First-principles data

[r²SCAN+rVV10] Ru (0001), bare, reaction Ru(EtCp)2 → C14H17Ru* + H* (by C-H scission; Ru(EtCp)2 = bis(ethylcyclopentadienyl)ruthenium) at a full inhibitor layer of butanal (bound by butanal → C4H7O* + ½ H2; 3.8 per nm²), less one molecule per cell,, 1.57 nm² supercell (remark: the inhibitors move aside, over an unknown barrier): dTS(C–H), reacting atoms = 1.58 angstrom, dTS(H–Ru), reacting atoms = 1.64 angstrom, dTS(C–Ru), reacting atoms = 2.57 angstrom
[r²SCAN+rVV10] W (110), bare, reaction Hf(NMe2)4 → C8H23HfN4* + H* (by C-H scission; Hf(NMe2)4 = tetrakis(dimethylamido)hafnium) at a full inhibitor layer of 1,3-dimethylimidazol-2-ylidene (bound by IMe → C5H7N2* + ½ H2; 3.4 per nm²), less one molecule per cell,, 1.48 nm² supercell: dTS(C–H), reacting atoms = 1.50 angstrom, dTS(H–W), reacting atoms = 1.83 angstrom, dTS(C–W), reacting atoms = 2.51 angstrom